Simulation summary

Ta₂PdS₆ in C2/m, monoclinic, two-dimensional structure, 2L; PBE+D3(BJ); work function 5.5 eV
(112̄0) Y₂GaInN₄ surface in R3̄m, rhombohedral, film 5.0 angstroms in thickness; GGA-PBEsol (remark: doubtful: the gap is so narrow that the bands may be crossed or inverted); calculated band gap 0.0 eV
MgZnO₂ in R3m, rhombohedral, neutral V_{Zn}, relative to the pure elements, supercell of 28 atoms; r²SCAN; formation energy 6.4 eV
(1 1 0) PtNiSi₂ surface in P4mm, tetragonal, film 4.6 angstroms in thickness; GGA-PBE; work function 5.0 eV